With DFT-r2SCAN, we obtain for an In atom (bonded to 6 O; to 5 O without the defect; 3.50 Å from the defect) at interstitial H (charge -1; as H on metal; nearest metals In at 1.8 Å, Zn at 2.3 Å, Zn at 2.6 Å, Zn at 2.7 Å and In at 3.2 Å) in amorphous indium-zinc oxide (1:1 In:Zn) (remark: not checked against measurements; a learned potential made the glass; usually not the lowest form at this charge; without the cell's charged background, about 0.2 eV higher per unit of positive charge; with the core hole its sign may differ) an initial-state In 1s core-level shift (CLS) from the mean In binding energy in the defect-free film of 0.11 eV and a change in the atom's initial-state In 1s binding energy on introducing the defect of -0.07 eV.
Calculations on an In atom (bonded to 5 O; 2.07 Å from the defect) at an O vacancy (charge +2; the missing O was bonded to 1 In and 2 Ga; nearest metals In at 2.1 Å, Ga at 2.6 Å, Ga at 2.7 Å, Ga at 2.8 Å and Zn at 3.0 Å) in amorphous InGaZnO4 with DFT-r2SCAN (remark: not checked against measurements; a learned potential made the glass; includes a lasting rearrangement of the glass; without the cell's charged background, about 0.2 eV higher per unit of positive charge; with the core hole its sign may differ) yield an initial-state In 1s core-level shift (CLS) from the mean In binding energy in the defect-free film of 0.39 eV and a change in the atom's initial-state In 1s binding energy on introducing the defect of 0.45 eV.
With DFT-r2SCAN, we obtain for an In atom (bonded to 5 O; to 6 O without the defect; 3.62 Å from the defect) at an O vacancy (charge 0; the missing O was bonded to 1 In and 2 Ga; nearest metals Ga at 2.0 Å, In at 2.1 Å, Ga at 2.3 Å, In at 2.4 Å and In at 3.2 Å) in amorphous indium-gallium oxide (2:1 In:Ga) (remark: not checked against measurements; a learned potential made the glass; with the core hole its sign may differ) an initial-state In 1s core-level shift (CLS) from the mean In binding energy in the defect-free film of 0.02 eV and a change in the atom's initial-state In 1s binding energy on introducing the defect of 0.15 eV.
With DFT-r2SCAN, we obtain for an In atom (bonded to 5 O; 3.18 Å from the defect) at an O vacancy (charge 0; the missing O was bonded to 3 In; nearest metals In at 1.8 Å, In at 1.8 Å, In at 3.0 Å, In at 3.2 Å and In at 3.5 Å) in amorphous In-Ga-Zn oxide (In:Ga:Zn = 10:1:1) (remark: not checked against measurements; a learned potential made the glass; with the core hole its sign may differ) an initial-state In 1s core-level shift (CLS) from the mean In binding energy in the defect-free film of -0.09 eV and a change in the atom's initial-state In 1s binding energy on introducing the defect of 0.05 eV.
Calculations on an In atom (bonded to 6 O; 2.53 Å from the defect) at an O vacancy (charge +2; the missing O was bonded to 2 In and 2 Zn; nearest metals In at 2.0 Å, Zn at 2.4 Å, In at 2.5 Å, Zn at 3.2 Å and Zn at 3.3 Å) in amorphous indium gallium zinc oxide with an atomic ratio of In:Ga:Zn = 1:1:2 with DFT-r2SCAN (remark: not checked against measurements; a learned potential made the glass; includes a lasting rearrangement of the glass; without the cell's charged background, about 0.2 eV higher per unit of positive charge; with the core hole its sign may differ) yield an initial-state In 1s core-level shift (CLS) from the mean In binding energy in the defect-free film of -0.16 eV and a change in the atom's initial-state In 1s binding energy on introducing the defect of -0.18 eV.
Calculations on an In atom (bonded to 6 O; 3.53 Å from the defect) at interstitial H (charge +1; as a hydroxyl; nearest metals Ga at 2.4 Å, In at 2.7 Å, Ga at 2.8 Å, In at 2.9 Å and In at 3.1 Å) in amorphous indium-gallium oxide (1:1 In:Ga) with DFT-r2SCAN (remark: not checked against measurements; a learned potential made the glass; includes a lasting rearrangement of the glass; without the cell's charged background, about 0.2 eV higher per unit of positive charge; with the core hole its sign may differ) yield an initial-state In 1s core-level shift (CLS) from the mean In binding energy in the defect-free film of -0.18 eV and a change in the atom's initial-state In 1s binding energy on introducing the defect of 0.14 eV.
With DFT-r2SCAN, we obtain for an In atom (bonded to 5 O; 3.57 Å from the defect) at an O vacancy holding one H (charge +1; as H on metal; the missing O was bonded to 2 In, 1 Ga and 1 Zn; nearest metals Zn at 2.0 Å, In at 2.1 Å, Ga at 2.3 Å, In at 2.5 Å and Zn at 3.2 Å) in amorphous In-Ga-Zn oxide (In:Ga:Zn = 3:1:2) (remark: not checked against measurements; a learned potential made the glass; without the cell's charged background, about 0.2 eV higher per unit of positive charge; with the core hole its sign may differ) an initial-state In 1s core-level shift (CLS) from the mean In binding energy in the defect-free film of 0.55 eV and a change in the atom's initial-state In 1s binding energy on introducing the defect of 0.14 eV.
With DFT-r2SCAN, we obtain for an In atom (with a share of the trapped electrons; neighbours O at 2.11, 2.14, 2.16 and 2.16 Å; nearest metal In at 2.80 Å; 5.32 Å from the defect) at interstitial H (charge -1; as a hydroxyl; nearest metals Ga at 2.4 Å, Ga at 2.6 Å, Zn at 2.6 Å, In at 2.7 Å and In at 2.8 Å) in amorphous In-Ga-Zn oxide (In:Ga:Zn = 5:1:3) (remark: not checked against measurements; a learned potential made the glass; it may ionize in a larger cell; metals trap two of the electrons, and in HSE06 such forms are almost never as stable as charge +1; includes a lasting rearrangement of the glass; without the cell's charged background, about 0.2 eV higher per unit of positive charge; with the core hole its sign may differ) an initial-state In 1s core-level shift (CLS) from the mean In binding energy in the defect-free film of 0.08 eV and a change in the atom's initial-state In 1s binding energy on introducing the defect of -0.39 eV.
With DFT-r2SCAN, we obtain for an In atom (bonded to 5 O; 2.72 Å from the defect) at an O vacancy holding two H (charge +2; as one H on metal and a hydroxyl; the missing O was bonded to 3 In and 1 Zn; nearest metals Zn at 1.9 Å, In at 2.1 Å, In at 2.2 Å, In at 2.4 Å and In at 3.6 Å) in amorphous indium gallium zinc oxide with an atomic ratio of In:Ga:Zn = 4:1:1 (remark: not checked against measurements; a learned potential made the glass; without the cell's charged background, about 0.2 eV higher per unit of positive charge; with the core hole its sign may differ) an initial-state In 1s core-level shift (CLS) from the mean In binding energy in the defect-free film of 0.07 eV and a change in the atom's initial-state In 1s binding energy on introducing the defect of 0.19 eV.
With DFT-r2SCAN, we obtain for an In atom (bonded to 6 O; 3.50 Å from the defect) at an O vacancy (charge +2; the missing O was bonded to 4 In; nearest metals In at 2.4 Å, In at 2.5 Å, In at 2.6 Å, In at 3.1 Å and In at 3.2 Å) in amorphous In-Ga oxide (In:Ga = 3:1) (remark: not checked against measurements; a learned potential made the glass; includes a lasting rearrangement of the glass; without the cell's charged background, about 0.2 eV higher per unit of positive charge; with the core hole its sign may differ) an initial-state In 1s core-level shift (CLS) from the mean In binding energy in the defect-free film of -0.21 eV and a change in the atom's initial-state In 1s binding energy on introducing the defect of 0.15 eV.
Calculations on an In atom (bonded to 5 O; 3.80 Å from the defect) at interstitial H (charge -1; as H on metal; nearest metals Ga at 1.8 Å, In at 2.0 Å, Zn at 2.5 Å, In at 3.1 Å and Ga at 3.2 Å) in amorphous In-Ga-Zn oxide (In:Ga:Zn = 2:1:1) with DFT-r2SCAN (remark: not checked against measurements; a learned potential made the glass; usually not the lowest form at this charge; without the cell's charged background, about 0.2 eV higher per unit of positive charge; with the core hole its sign may differ) yield an initial-state In 1s core-level shift (CLS) from the mean In binding energy in the defect-free film of -0.17 eV and a change in the atom's initial-state In 1s binding energy on introducing the defect of 0.03 eV.
Calculations on an In atom (bonded to 5 O; 3.72 Å from the defect) at an O vacancy holding one H (charge +1; as H on metal; the missing O was bonded to 1 In and 3 Zn; nearest metals Zn at 1.8 Å, In at 2.1 Å, Zn at 2.4 Å, Zn at 2.4 Å and In at 3.6 Å) in amorphous indium gallium zinc oxide with an atomic ratio of In:Ga:Zn = 5:1:6 with DFT-r2SCAN (remark: not checked against measurements; a learned potential made the glass; without the cell's charged background, about 0.2 eV higher per unit of positive charge; with the core hole its sign may differ) yield an initial-state In 1s core-level shift (CLS) from the mean In binding energy in the defect-free film of 0.37 eV and a change in the atom's initial-state In 1s binding energy on introducing the defect of 0.03 eV.
With DFT-r2SCAN, we obtain for an In atom (bonded to 5 O and 1 H; to 5 O without the defect; 1.79 Å from the defect) at an O vacancy holding two H (charge 0; as two H on metals; the missing O was bonded to 2 In, 1 Ga and 1 Zn; nearest metals In at 1.6 Å, Ga at 1.8 Å, Zn at 2.7 Å, In at 3.3 Å and Ga at 3.8 Å) in amorphous indium gallium zinc oxide with an atomic ratio of In:Ga:Zn = 1:3:2 (remark: not checked against measurements; a learned potential made the glass; the structure isn't a minimum in HSE06; includes a lasting rearrangement of the glass; with the core hole its sign may differ) an initial-state In 1s core-level shift (CLS) from the mean In binding energy in the defect-free film of 0.27 eV and a change in the atom's initial-state In 1s binding energy on introducing the defect of 0.08 eV.
Calculations on an In atom (neighbours O at 2.04, 2.14, 2.18, 2.19 and 2.20 Å; nearest metal In at 3.23 Å; 2.89 Å from the defect) at interstitial H (charge +1; as a hydroxyl; nearest metals In at 2.5 Å, In at 2.5 Å, In at 2.7 Å, In at 2.8 Å and In at 2.9 Å) in In2O3 with an amorphous structure with DFT-r2SCAN (remark: not checked against measurements; a learned potential made the glass; without the cell's charged background, about 0.2 eV higher per unit of positive charge; with the core hole its sign may differ) yield an initial-state In 1s core-level shift (CLS) from the mean In binding energy in the defect-free film of 0.56 eV and a change in the atom's initial-state In 1s binding energy on introducing the defect of 0.39 eV.
Calculations on an In atom (with a share of the trapped electrons; neighbours O at 2.08, 2.16 and 2.18 Å; nearest metal Ga at 2.69 Å; 3.93 Å from the defect) at interstitial H (charge -1; as a hydroxyl; nearest metals In at 2.4 Å, In at 2.5 Å, In at 2.9 Å, Ga at 2.9 Å and Ga at 3.3 Å) in amorphous indium gallium zinc oxide with an atomic ratio of In:Ga:Zn = 3:1:1 with DFT-r2SCAN (remark: not checked against measurements; a learned potential made the glass; metals trap two of the electrons, and in HSE06 such forms are almost never as stable as charge +1; without the cell's charged background, about 0.2 eV higher per unit of positive charge; with the core hole its sign may differ) yield an initial-state In 1s core-level shift (CLS) from the mean In binding energy in the defect-free film of 0.02 eV and a change in the atom's initial-state In 1s binding energy on introducing the defect of -0.15 eV.
Calculations on an In atom (bonded to 5 O; 3.56 Å from the defect) at an O vacancy holding two H (charge +2; as one H on metal and a hydroxyl; the missing O was bonded to 1 In and 3 Zn; nearest metals Zn at 1.7 Å, Zn at 2.2 Å, Zn at 2.2 Å, In at 2.5 Å and Zn at 3.0 Å) in amorphous In-Ga-Zn oxide (In:Ga:Zn = 2:1:3) with DFT-r2SCAN (remark: not checked against measurements; a learned potential made the glass; without the cell's charged background, about 0.2 eV higher per unit of positive charge; with the core hole its sign may differ) yield an initial-state In 1s core-level shift (CLS) from the mean In binding energy in the defect-free film of -0.17 eV and a change in the atom's initial-state In 1s binding energy on introducing the defect of 0.05 eV.
Calculations on an In atom (with a share of the trapped electrons; neighbours O at 2.15, 2.17 and 2.36 Å; nearest metal Ga at 2.69 Å; 3.96 Å from the defect) at interstitial H (charge -1; as a hydroxyl; nearest metals Zn at 2.5 Å, Ga at 2.5 Å, In at 2.7 Å, Ga at 2.8 Å and Ga at 2.8 Å) in amorphous In-Ga-Zn oxide (In:Ga:Zn = 2:2:1) with DFT-r2SCAN (remark: not checked against measurements; a learned potential made the glass; metals trap two of the electrons, and in HSE06 such forms are almost never as stable as charge +1; without the cell's charged background, about 0.2 eV higher per unit of positive charge; with the core hole its sign may differ) yield an initial-state In 1s core-level shift (CLS) from the mean In binding energy in the defect-free film of 0.55 eV and a change in the atom's initial-state In 1s binding energy on introducing the defect of -0.16 eV.
With DFT-r2SCAN, we obtain for an In atom (bonded to 5 O and 1 H; to 6 O without the defect; 2.05 Å from the defect) at an O vacancy holding one H (charge +1; as H on metal; the missing O was bonded to 2 In, 1 Ga and 1 Zn; nearest metals In at 1.8 Å, Zn at 2.2 Å, Ga at 2.2 Å, In at 2.5 Å and Zn at 3.4 Å) in amorphous In-Ga-Zn oxide (In:Ga:Zn = 1:3:6) (remark: not checked against measurements; a learned potential made the glass; includes a lasting rearrangement of the glass; without the cell's charged background, about 0.2 eV higher per unit of positive charge; with the core hole its sign may differ) an initial-state In 1s core-level shift (CLS) from the mean In binding energy in the defect-free film of -0.19 eV and a change in the atom's initial-state In 1s binding energy on introducing the defect of 0.13 eV.
Calculations on an In atom (bonded to 5 O; 3.79 Å from the defect) at interstitial H (charge -1; as a hydroxyl; nearest metals In at 2.6 Å, In at 2.6 Å, Zn at 2.7 Å, Zn at 2.8 Å and Zn at 3.0 Å) in amorphous indium gallium zinc oxide with an atomic ratio of In:Ga:Zn = 2:1:2 with DFT-r2SCAN (remark: not checked against measurements; a learned potential made the glass; it may ionize in a larger cell; metals trap two of the electrons, and in HSE06 such forms are almost never as stable as charge +1; includes a lasting rearrangement of the glass; without the cell's charged background, about 0.2 eV higher per unit of positive charge; with the core hole its sign may differ) yield an initial-state In 1s core-level shift (CLS) from the mean In binding energy in the defect-free film of 0.32 eV and a change in the atom's initial-state In 1s binding energy on introducing the defect of 0.05 eV.
With DFT-r2SCAN, we obtain for an In atom (bonded to 4 O; 3.01 Å from the defect) at an O vacancy holding one H (charge +1; as H on metal; the missing O was bonded to 3 In and 1 Zn; nearest metals In at 2.0 Å, Zn at 2.5 Å, In at 2.6 Å, In at 2.8 Å and In at 3.0 Å) in amorphous indium-zinc oxide (5:1 In:Zn) (remark: not checked against measurements; a learned potential made the glass; without the cell's charged background, about 0.2 eV higher per unit of positive charge; with the core hole its sign may differ) an initial-state In 1s core-level shift (CLS) from the mean In binding energy in the defect-free film of 0.41 eV and a change in the atom's initial-state In 1s binding energy on introducing the defect of 0.26 eV.
With DFT-r2SCAN, we obtain for an In atom (bonded to 5 O; 3.81 Å from the defect) at an O vacancy (charge +2; the missing O was bonded to 2 Ga and 1 Zn; nearest metals Zn at 2.2 Å, Ga at 2.3 Å, Ga at 2.3 Å, Ga at 3.0 Å and Ga at 3.2 Å) in amorphous In-Ga-Zn oxide (In:Ga:Zn = 1:2:1) (remark: not checked against measurements; a learned potential made the glass; without the cell's charged background, about 0.2 eV higher per unit of positive charge; with the core hole its sign may differ) an initial-state In 1s core-level shift (CLS) from the mean In binding energy in the defect-free film of -0.08 eV and a change in the atom's initial-state In 1s binding energy on introducing the defect of 0.31 eV.
Calculations on an In atom (bonded to 5 O; to 6 O without the defect; 2.43 Å from the defect) at an O vacancy holding one H (charge +1; as H on metal; the missing O was bonded to 2 In and 2 Zn; nearest metals Zn at 1.8 Å, In at 2.2 Å, In at 2.4 Å, Zn at 2.6 Å and Zn at 3.0 Å) in amorphous indium-zinc oxide (1:3 In:Zn) with DFT-r2SCAN (remark: not checked against measurements; a learned potential made the glass; without the cell's charged background, about 0.2 eV higher per unit of positive charge; with the core hole its sign may differ) yield an initial-state In 1s core-level shift (CLS) from the mean In binding energy in the defect-free film of 0.39 eV and a change in the atom's initial-state In 1s binding energy on introducing the defect of 0.46 eV.